Calculated properties

Ta2C (P-3m1), Al migration by the vacancy mechanism, on Ta's site, paired with a vacancy of Ta by optB86b-vdW on r²SCAN geometries (remark: not checked against measurements) -> solute-vacancy binding energy (positive if they attract) 0.58 eV
cubic ZnSe (F-43m, cubic), (110) antiphase boundary, offset in-plane from the ideal structure, fixed normal stress giving 3% compressive strain along the normal, incl. work against it by LDA on r²SCAN geometries (remark: not checked against measurements) -> fault energy 1858 mJ/m²